Calculated properties

Q: What does HSE06 hybrid DFT give for rhombohedral LaAlO3 [R-3c]?
A: The calculated Eg is 5.50 eV.
Experimentally, it has a band gap of 5.6 eV (perovskite).

Task: estimate the DFT (PBEsol) result for trigonal MgCd2HgS4 [P3m1] (at the lattice parameters of MgCd2HgSe4).
Answer: calculated min. direct gap 0.520 eV

Task: estimate the optPBE-vdW result for HfTiV2Ge2 [Cmcm].
Answer: electronic density of states near the Fermi level (within about 0.4 eV) 0.655 states/eV per atom

Q: What does HSE06 hybrid DFT give for MnTiSb2 [P-3m1] (spins 120° spiral) (remark: doubtful)?
A: The energy relative to the ferromagnetically initialized state is 175.2 meV per Mn atom.